Computed values

zinc diselenite (ZnSe2O5) [Pbcn, #60], N_O (site 1 of 3), 1 out of 20; GGA-PBEsol; substitution energy: 4.04 eV
Ga6N5P [Cm, #8], Se_N (site 3 of 5), 1 out of 10; SevenNet-l3i5 (machine-learned potential); substitution energy: 1.40 eV
Zn3P2S8 [P-4n2, #118], Ga_Zn (site 2 of 2), 1 out of 6; PET-OMat-S (machine-learned potential); substitution energy: 0.80 eV
ordered In0.5Ga0.5Se [Pm, #6], Mg_Ga (site 3 of 4), 1 out of 8; PBE+D3(BJ); substitution energy: -0.07 eV